1. amorphous In-Ga-Zn oxide (In:Ga:Zn = 2:1:1), O atom (bonded to 1 In, 1 Ga and 2 Zn; 2.73 Å from the defect) at an O vacancy holding two H (charge 0; as two H on metals; the missing O was bonded to 2 In and 2 Zn; nearest metals Zn at 2.0 Å, In at 2.1 Å, In at 2.2 Å, Zn at 2.5 Å and Zn at 3.4 Å): LAK on r2SCAN geometries (remark: such values missed their lab check; a learned potential made the glass) ¹⁷O quadrupole coupling C_Q (eQV_zz/h) 1.60 MHz
2. amorphous InGaZnO4 (cooled at 3 K/ps), O atom (bonded to 1 In and 3 Zn at 1.90 to 2.32 Å), defect-free, quenched sample 3: LAK on r2SCAN geometries (remark: such values missed their lab check; a learned potential made the glass) ¹⁷O quadrupole coupling C_Q (eQV_zz/h) -1.27 MHz
3. a-InGaZnO (In:Ga:Zn = 2:2:1), O atom (bonded to 2 In, 1 Ga and 1 Zn; 2.80 Å from the defect) at interstitial H (charge -1; as a hydroxyl; nearest metals Zn at 2.5 Å, Ga at 2.5 Å, In at 2.8 Å, Zn at 2.8 Å and In at 3.0 Å): LAK on r2SCAN geometries (remark: such values missed their lab check; a learned potential made the glass; metals trap two of the electrons, and in HSE06 such forms are almost never as stable as charge +1) ¹⁷O quadrupole coupling C_Q (eQV_zz/h) 2.73 MHz
4. amorphous In-Ga oxide (In:Ga = 1:2), O atom (bonded to 2 In and 1 Ga at 1.91 to 2.23 Å), defect-free, quenched sample 1: LAK on r2SCAN geometries (remark: such values missed their lab check; a learned potential made the glass) ¹⁷O quadrupole coupling C_Q (eQV_zz/h) 4.63 MHz
5. amorphous In-Ga-Zn oxide (In:Ga:Zn = 4:2:3), O atom (bonded to 3 In and 1 Ga at 1.99 to 2.21 Å), defect-free, quenched sample 4: HSE06 on r2SCAN geometries (remark: such values missed their lab check; a learned potential made the glass) ¹⁷O quadrupole coupling C_Q (eQV_zz/h) 2.02 MHz
6. amorphous Ga-Zn oxide (Ga:Zn = 1:2), O atom (bonded to 2 Ga and 1 Zn at 1.82 to 1.98 Å) (the lower in coupling of 2 such), defect-free, quenched sample 1: r2SCAN with semicore states (remark: such values missed their lab check; a learned potential made the glass) ¹⁷O quadrupole coupling C_Q (eQV_zz/h) 4.61 MHz
7. amorphous In-Ga-Zn oxide (In:Ga:Zn = 1:4:1), O atom (bonded to 2 Ga and 1 Zn; 3.37 Å from the defect) at interstitial H (charge -1; as a hydroxyl; nearest metals Ga at 2.4 Å, Zn at 2.6 Å, In at 2.8 Å, In at 2.9 Å and Ga at 3.2 Å): LAK on r2SCAN geometries (remark: such values missed their lab check; a learned potential made the glass; metals trap two of the electrons, and in HSE06 such forms are almost never as stable as charge +1) ¹⁷O quadrupole coupling C_Q (eQV_zz/h) 4.02 MHz
8. amorphous Ga<sub>2</sub>O<sub>3</sub> (a-Ga<sub>2</sub>O<sub>3</sub>), O atom (bonded to 3 Ga; 3.07 Å from the defect) at an O vacancy (charge +2; the missing O was bonded to 3 Ga; nearest metals Ga at 2.2 Å, Ga at 2.3 Å, Ga at 2.7 Å, Ga at 3.3 Å and Ga at 3.8 Å): HSE06 on r2SCAN geometries (remark: such values missed their lab check; a learned potential made the glass) ¹⁷O quadrupole coupling C_Q (eQV_zz/h) 6.35 MHz
9. a-InGaZnO (In:Ga:Zn = 1:2:1), O atom (bonded to 1 In, 2 Ga and 1 Zn; 2.64 Å from the defect) at interstitial H (charge +1; as a hydroxyl; nearest metals Ga at 2.4 Å, Ga at 2.4 Å, Zn at 2.4 Å, Ga at 2.7 Å and Zn at 2.9 Å): r2SCAN meta-GGA (remark: such values missed their lab check; a learned potential made the glass) ¹⁷O quadrupole coupling C_Q (eQV_zz/h) -3.39 MHz, quadrupolar asymmetry parameter η<sub>Q</sub> 0.82
10. a-In-Ga-O (cation ratio In:Ga = 3:1), O atom (bonded to 2 In and 1 Ga; 3.28 Å from the defect) at interstitial H (charge -1; as a hydroxyl; nearest metals In at 2.6 Å, Ga at 2.6 Å, In at 2.8 Å, In at 2.8 Å and In at 3.1 Å): LAK on r2SCAN geometries (remark: such values missed their lab check; a learned potential made the glass; it may ionize in a larger cell; metals trap two of the electrons, and in HSE06 such forms are almost never as stable as charge +1; includes a lasting rearrangement of the glass) ¹⁷O quadrupole coupling C_Q (eQV_zz/h) 3.70 MHz
11. a-InGaZnO (In:Ga:Zn = 5:1:3), O atom (bonded to 3 In at 2.05 to 2.11 Å), quenched sample no. 4, free of defects: r2SCAN meta-GGA (remark: such values missed their lab check; a learned potential made the glass) ¹⁷O quadrupole coupling C_Q (eQV_zz/h) 5.95 MHz, quadrupolar asymmetry parameter η<sub>Q</sub> 0.25
12. a-In-Ga-O (cation ratio In:Ga = 1:5), O atom (bonded to 3 Ga; 2.98 Å from the defect) at an O vacancy (charge +2; the missing O was bonded to 3 Ga; nearest metals Ga at 1.7 Å, Ga at 2.1 Å, Ga at 2.2 Å, Ga at 2.4 Å and Ga at 3.2 Å): r2SCAN meta-GGA (remark: such values missed their lab check; a learned potential made the glass) ¹⁷O quadrupole coupling C_Q (eQV_zz/h) 6.03 MHz, quadrupolar asymmetry parameter η<sub>Q</sub> 0.04
13. a-InGaZnO (In:Ga:Zn = 1:3:6), O atom (bonded to 2 In and 1 Zn; 3.69 Å from the defect) at an O vacancy (charge 0; the missing O was bonded to 1 In, 1 Ga and 1 Zn; nearest metals Ga at 1.7 Å, In at 1.8 Å, Zn at 2.5 Å, Zn at 3.3 Å and Zn at 3.5 Å): r2SCAN meta-GGA (remark: such values missed their lab check; a learned potential made the glass) ¹⁷O quadrupole coupling C_Q (eQV_zz/h) 4.63 MHz, quadrupolar asymmetry parameter η<sub>Q</sub> 0.86
14. a-InGaZnO (In:Ga:Zn = 3:1:2), O atom (bonded to 2 Ga and 1 Zn; 3.29 Å from the defect) at an O vacancy (charge 0; the missing O was bonded to 2 In and 1 Ga; nearest metals In at 1.7 Å, In at 2.3 Å, Ga at 2.4 Å, Ga at 3.1 Å and Zn at 3.5 Å): HSE06 on r2SCAN geometries (remark: such values missed their lab check; a learned potential made the glass; it may ionize in a larger cell) ¹⁷O quadrupole coupling C_Q (eQV_zz/h) 5.83 MHz
15. amorphous Ga-Zn oxide (Ga:Zn = 1:5), O atom (bonded to 4 Zn at 1.95 to 2.02 Å) (the higher in coupling of 2 such), defect-free, quenched sample 1: LAK on r2SCAN geometries (remark: such values missed their lab check; a learned potential made the glass) ¹⁷O quadrupole coupling C_Q (eQV_zz/h) 1.81 MHz
16. amorphous In<sub>2</sub>O<sub>3</sub> (a-In<sub>2</sub>O<sub>3</sub>), O atom (bonded to 4 In at 2.08 to 2.59 Å), quenched sample no. 3, free of defects: HSE06 on r2SCAN geometries (remark: such values missed their lab check; a learned potential made the glass) ¹⁷O quadrupole coupling C_Q (eQV_zz/h) -3.44 MHz
17. a-InGaZnO (In:Ga:Zn = 1:1:4), O atom (bonded to 1 Ga and 3 Zn; 3.47 Å from the defect) at interstitial H (charge +1; as a hydroxyl; nearest metals Zn at 2.3 Å, Zn at 2.4 Å, Zn at 2.4 Å, Zn at 2.6 Å and Zn at 2.7 Å): HSE06 on r2SCAN geometries (remark: such values missed their lab check; a learned potential made the glass; includes a lasting rearrangement of the glass; the sign means little, as η is near 1) ¹⁷O quadrupole coupling C_Q (eQV_zz/h) 2.07 MHz
18. a-InGaZnO (In:Ga:Zn = 1:3:2), O atom (bonded to 3 In and 1 Ga; 3.41 Å from the defect) at interstitial H (charge -1; as H on metal; nearest metals Zn at 1.7 Å, In at 1.8 Å, Ga at 2.8 Å, In at 3.2 Å and Zn at 3.2 Å): HSE06 on r2SCAN geometries (remark: such values missed their lab check; a learned potential made the glass; the structure isn't a minimum in HSE06; usually not the lowest form at this charge) ¹⁷O quadrupole coupling C_Q (eQV_zz/h) -2.14 MHz
19. a-In-Zn-O (cation ratio In:Zn = 1:3), O atom (bonded to 1 In and 3 Zn at 1.95 to 2.22 Å), quenched sample no. 2, free of defects: r2SCAN meta-GGA (remark: such values missed their lab check; a learned potential made the glass) ¹⁷O quadrupole coupling C_Q (eQV_zz/h) 1.53 MHz, quadrupolar asymmetry parameter η<sub>Q</sub> 0.84
20. a-InGaZnO (In:Ga:Zn = 3:1:1), O atom (bonded to 3 In and 1 Ga at 1.88 to 2.42 Å), quenched sample no. 1, free of defects: r2SCAN meta-GGA (remark: such values missed their lab check; a learned potential made the glass) ¹⁷O quadrupole coupling C_Q (eQV_zz/h) 3.16 MHz, quadrupolar asymmetry parameter η<sub>Q</sub> 0.84